Simulation summary

YAgOS (space group R-3m) / r2SCAN + spin-orbit coupling / valence-band spin splitting 0.00 meV / k-linear spin-splitting coefficient of the valence band 0.00 eV Å / SOC-induced conduction-band spin splitting 0.00 meV / spin-splitting coefficient α_CB 0.00 eV Å